* SnCsI2Br perovskite (P4/mmm, tetragonal): r2SCAN+rVV10 shifted to the HSE06 gap refractive index n (λ → ∞) 2.83, optical permittivity ε_opt 8.03, RI at 589 nm 2.75, optical anisotropy Δn in the long-wavelength limit 0.506, birefringence value (Δn) at λ = 589 nm 0.052, optical absorption edge at 1 μm⁻¹ (direct transitions only) 0.54 eV